Computed values

Task: estimate the HSE result for InPrSrO4 [P2_12_12_1, no. 19] (remark: 4f levels left out).
Answer: calculated band gap 4.26 eV

Q: What does r²SCAN give for TaHfCN [P4/mmm, no. 123]?
A: The calculated band gap is 0.00 eV.

Q: What does HSE give for 2H β-gallium selenide?
A: The calculated band gap is 1.71 eV.
Experiment gives GaSe (P63/mmc) a band gap of 2.09 eV (hexagonal).

Q: What does RPBE give for a (001) slab of CaRbAs [P4/nmm, no. 129] (slab: large) (remark: relaxed again to a volume 9% larger than its try's)?
A: The O adsorption energy (RPBE) is 0.17 eV.